{"compound": "(101) face of alpha-cristobalite SiO2 carrying 4.9 hydroxyls per square nanometre as single silanols", "system": "C atom (bonded to 3 C and Ga; one of 3 alike) of intact adsorbed Ga(tBu)3, areal coverage of 0.61 per square nanometer", "method": "r2SCAN ΔSCF on r2SCAN+rVV10 geometries", "remark": "its lab check passed, but had no case like this", "E_B(C 1s) (adsorbate-free surface E_vac = 0, calibrated to one experimental line) [eV]": 288.81}
{"compound": "hydroxylated monoclinic HfO2(-111), with 2.3 terminal OH and 2.3 bridging OH per nm²", "system": "O atom (in H2O2Zr; bonded to H and Zr, and to Hf of the surface) of the adsorbed product of the step O-H* + O-Zr(OH)3* → (O)2Zr(OH)2* + H2O (earlier: ZrCl4 binds at O-H and loses Cl as HCl, then H2O replaces the grafted group's Cl with OH, releasing HCl (three times)), coverage 0.76 per nm²", "method": "r2SCAN ΔSCF on r2SCAN+rVV10 geometries", "remark": "its lab check passed, but had no case like this; the product may have lower forms", "E_B(O 1s) (adsorbate-free surface E_vac = 0, calibrated to one experimental line) [eV]": 537.19, "XPS chemical shift of O 1s from the substrate component [eV]": 1.99, "initial-state O 1s chemical shift referenced to the substrate signal [eV]": 0.95, "O 1s final-state shift vs. the substrate line [eV]": 1.04}